{"formula": "L12 TaIr3", "sg": "Pm-3m", "case": "In substituting for Ir, 1 in 24", "xc": "HSE12s", "density of states within about 0.4 eV of the Fermi level [states/eV per atom]": 0.252}
{"formula": "Y2Ti2O5S2 (YTOS)", "sg": "#139", "case": "(101) slab, 11.1 Å film", "xc": "HSE06", "ionization potential [eV]": 5.36}
{"formula": "Ga2Ru2La2C(100) surface", "sg": "#12", "case": "12.9 Å film", "xc": "PBEsol", "density of states within about 0.2 eV of the Fermi level [states/eV per atom]": 0.636}
{"formula": "In2Ga3As2Sb3", "sg": "Imm2", "case": "(100) surface, 6.5 Å film", "xc": "r²SCAN", "electron affinity [eV]": 4.59}
{"formula": "Bi2SnBa2(100) surface", "sg": "#36", "case": "4.7 Å film", "xc": "HSE06", "theoretical band gap [eV]": 1.36}
{"formula": "Nb2MoWO10", "sg": "P-4m2", "xc": "MS0", "theoretical band gap [eV]": 0.00}
{"formula": "Zr2HfSe3Te2S", "sg": "#8", "xc": "r2SCAN-L", "remark": "doubtful: it includes the strain energy of another functional's geometry", "formation energy [eV/atom]": -1.36}
{"formula": "In5NP2As2", "sg": "Cm", "xc": "r2SCAN+rVV10+SOC", "remark": "doubtful: it includes the strain energy of another functional's geometry", "formation energy [eV/atom]": -0.24}